First-principles data

Crystal; Symmetry; Theory; Reflectance at 450 nm [%]; Reflectance at 550 nm [%]; Reflectance at 633 nm [%]; Reflectance at 650 nm [%]
Ta3NbMn4; Pmmm, #47; r2SCAN; 62; 61; 59; 59
CuS2F; C2221, #20; r2SCAN+rVV10; 50; 53; 49; 49
Ca3Au2Zn3; Cmcm, #63; r2SCAN; 58; 65; 64; 65
TaBS; R-3m, #166; r2SCAN+rVV10; 40; 41; 41; 41
TaFeNiAl; F-43m, #216; r2SCAN; 50; 47; 53; 52
PdPt; Pmmn, #59; r2SCAN; 67; 73; 76; 76
Ag2GaBi; R-3m; r2SCAN; 57; 67; 71; 73
La2Pd2Ga; P4/mbm, #127; r2SCAN; 45; 49; 54; 55
CaPdAgZn; R3m, #160; r2SCAN; 45; 65; 68; 68
TiVMoAl; F-43m; r2SCAN; 54; 51; 54; 55
LaYAs2; P4/mmm, #123; r2SCAN+rVV10; 35; 33; 35; 35
Sc4SnSbN2; P-6m2; r2SCAN; 48; 53; 55; 56
IrSn; P6/mmm, #191; r2SCAN; 47; 58; 59; 59
Pd5B2; C2/c; r2SCAN; 51; 57; 60; 60
NiAuGa; Cmcm, #63; r2SCAN; 50; 51; 54; 55
TiNbWZn; P4mm, #99; r2SCAN; 54; 54; 56; 57
MgPtGe; F-43m, #216; r2SCAN; 38; 79; 83; 84
Pd2ZrTe3; P21/m, #11; r2SCAN+rVV10; 41; 36; 31; 30
BaTi2As2; I4/mmm, #139; r2SCAN; 34; 33; 29; 29
Ru2MoSi; P4/mmm, #123; r2SCAN; 55; 61; 58; 57
RuIrP; F-43m; r2SCAN; 45; 45; 68; 74
Ca2ZrPt3Ge4; P-4m2, #115; r2SCAN; 47; 54; 53; 52
LaAuAl5; P4/mmm; r2SCAN; 61; 57; 56; 57
V2W3Cr; Cmmm, #65; r2SCAN; 56; 57; 55; 55